First-principles data

A Si-on-Se substitution in monoclinic arsenic triselenide in P21/c (4e Wyckoff site, 2 As neighbours, mean distance 2.43 Å) was studied in DD-RSH-CAM (remark: a further charge may be stable), where its highest stable charge equals 2 e and its lowest stable charge equals -2 e. Mo(HN(CH3)2)(NH) adsorbed on Mo/N-terminated β-Mo2N(001) was studied in r²SCAN+rVV10//rev-vdW-DF2 (remark: the same calculation in rev-vdW-DF2 missed its lab check), where its formation energy (against Mo(s), CH4(g), NH3(g) and H2(g)) equals 1.43 eV. Within harmonic transition-state theory on r²SCAN+rVV10//rev-vdW-DF2, the reaction Hf(Cp)* + H* → Hf* + CpH* on Si-terminated HfSi(210) (axes b < c < a) (remark: the same calculation in rev-vdW-DF2 missed its lab check on barriers; only an estimate, as no saddle converged) is found to have a log10 of the forward rate constant in s⁻¹ (200 °C, per site at unit coverages) of -22.3, a log10 of the forward rate constant in s⁻¹ (300 °C, per site at unit coverages) of -16.2, a log10 of the forward rate constant in s⁻¹ (400 °C, per site at unit coverages) of -12.0 and a log10 of the backward rate constant in s⁻¹ (300 °C, per site at unit coverages) of 6.8. Within r²SCAN+rVV10, a free-standing (010) slab of monoclinic (P21/c) Hf0.5Zr0.5O2 with 6 cation layers (ordered in alternate Hf and Zr planes, surface peroxide formed by adding 2 O per face to a 27 Å² cell) (remark: the same calculation in HSE06 missed its lab check; the k-mesh can miss a band edge) is found to have an ionisation energy (from the bulk band edge, mean of both faces) of 8.18 eV. The reaction [C2H5O]* + Ru(dmbd)(CO)3 → [C2H5O]Ru(dmbd)(CO)2* + CO (Ru(dmbd)(CO)3 = tricarbonyl(2,3-dimethylbutadiene)ruthenium) at a full inhibitor layer of ethanol (bound by EtOH → C2H5O* + ½ H2; 5.7 per nm²) on bare Ru(0001) (1.57 nm² cell, gas at 10 Pa) was studied in transition-state theory on rev-vdW-DF2//r²SCAN+rVV10 (remark: not checked against measurements; a spectator ligand has slipped on or left its metal; an unconfirmed saddle; with estimated vibrations), where its log10 of the rate constant of the reaction from the adsorbed state in s⁻¹ (250 °C) equals -10.7. Within rev-vdW-DF2//r²SCAN+rVV10, the reaction GeH3* → GeH* + H2(g) (elimination from an adsorbed fragment; the group's H leaves with one of its own H atoms) at two bonded surface atoms (Ge-GeH3 and Ge-H) on otherwise H-covered Ge(110) (1.36 nm² cell) (remark: not checked against measurements; the surface rearranged as it relaxed) is found to have a reaction energy (to the separated products) of 1.20 eV, a reaction energy (to the adsorbed products, before desorption) of 1.17 eV and a desorption energy of the gaseous product of 0.03 eV. Sc in place of Ga paired with O in place of N at the 180° domain wall on (21-30) in wurtzite GaN (an IDB* with a kink every 2½ cells, whose step moves those kinks, charge +1, defect at (0.333, 0.667, 0) and (-0.333, 0.333, 0) of the non-polar parent's cell, one defect per 87 Å² of wall) was studied in LDA on r²SCAN+rVV10 geometries (remark: not checked against measurements; uncorrected for its images' field, which can attract the wall), where its binding energy to the wall (positive if they attract) equals 0.301 eV and its size of its energy difference between the two domains equals 0.000 eV. Within transition-state theory on HSE06-D3(BJ)//r²SCAN+rVV10, the reaction HfCl4 → HfCl3* + Cl* at a full inhibitor layer of acetic acid (bound by AcOH + OH* → C2H3O2* + H2O; 6.7 per nm²) on amorphous HfO2 with 6.7 OH per nm² (1.19 nm² cell, gas at 10 Pa) (remark: not checked against measurements; from a constrained structure, not a true saddle; one patch of a glass that a learned potential made; other bonds change too; with estimated vibrations) is found to have a Arrhenius activation energy of the reaction from the adsorbed state (250 °C) of 4.31 eV, a log10 of the rate constant of the reaction from the adsorbed state in s⁻¹ (250 °C) of -28.5 and a log10 of the reaction probability per collision (250 °C) of -32.0. an O vacancy near the interface of a-Al2O3 on In2O3(001) in the bixbyite (Ia-3) structure (0.0 Å into the bixbyite In2O3 from interface 1, total charge 0, reaction: the O vacancy + H2 → 2 H on its cations) was studied in HISS + transition-state theory with a kT/h prefactor (remark: one path at one site in one model; not checked against measurements), where its log10 of the zero-point-corrected forward rate per second (at 125 °C) equals 2.2, its log10 of the zero-point-corrected forward rate per second (at 400 °C) equals 6.8, its log10 of the zero-point-corrected reverse rate per second (at 125 °C) equals -0.8 and its log10 of the zero-point-corrected reverse rate per second (at 400 °C) equals 5.1. an isolated pair of neutral Al and Ca atoms (lowest electronic state found, head-on collision, by centre-of-mass energy) was studied in scalar-relativistic Hartree-Fock (remark: not checked against measurements), where its distance of closest approach (at 1000 eV) equals 0.4266 Å and its distance of closest approach (at 3000 eV) equals 0.2644 Å. Within r²SCAN-D4/SMD//B3LYP-D4, the aqueous cleavage of the Si-O bond of SiF3-OSi(OH)F2 (a cluster model of SiO2) by HF (3 further explicit waters, etchant at 1 mol/L, associative path) (remark: this method missed its lab check) is found to have a Gibbs energy barrier at 25 °C (largest rise from the reactants or any minimum reached first) of 19.2 kJ/mol and a log10 of the Eyring rate per bond in s⁻¹ (25 °C, 1 mol/L of etchant) of 9.4. interstitial H in amorphous In-Ga-Zn oxide (In:Ga:Zn = 1:4:1) (174-atom sample no. 5, Fermi level at the conduction band minimum, against ½H2) was studied in HISS (remark: a learned potential made the glass; not checked against measurements), where its formation energy at the most stable site (charge +1) equals -0.65 eV, its formation energy at the most stable site (charge -1, counting only the hydride at -1) equals 0.02 eV and its formation energy at the most stable site (charge -1, as a hydroxyl beside two trapped electrons) equals 0.07 eV.